orthorhombic Zr2NbN3 (space group Immm), (001) plane strained biaxially by +2.4%, remaining dimensions unchanged
functional: DFT-PBE
avg. NN distance rNN: 2.290 Å
minimum first-shell coordination distance d_min of Nb: 2.303 Å
first-shell Nb bond distance (max.): 2.320 Å

trigonal Sn3SSeTe (space group P3m1), lattice parameters set to Pb3SSeTe values
functional: DFT-r2SCAN
avg. NN distance rNN: 2.930 Å
average distance from the Sn site to its 6 nearest neighbors: 3.129 Å

hexagonal RuMoN2 (space group P-6m2), lattice parameters set to TiMoN2 values
functional: DFT-PBE
avg. NN distance rNN: 2.126 Å
average distance from the Ru site to its 6 nearest neighbors: 2.252 Å

orthorhombic RuTa3O8 (space group Cmmm), lattice parameters set to RuIr3O8 values
functional: DFT-PBE
avg. NN distance rNN: 1.950 Å
average distance from the Ta site to its 6 nearest neighbors: 1.991 Å